Computed values

Task: estimate the r²SCAN+rVV10 result for the reaction Nb-O + HBr → Nb-Br + H-O of one molecule with one Nb-O bond in glassy Nb₂O₅ (at one 2.15 Å Nb–O bond chosen for a low-energy product, with the attacked Nb bonded to 6 O and the leaving O bonded to 3 Nb at 100° and 103° to the bond, in the product) (remark: a learned potential made the glass; other bonds change too; the molecule splits at another bond first; the attacked bond doesn't fully break).
Answer: partial charge of the attacked niobium from Bader analysis 2.69 e, Bader charge q(O) of the leaving atom -1.28 e, atoms-in-molecules (AIM) net charge of the molecule's bromine -0.47 e and Bader charge q(H) of the transferred atom 0.66 e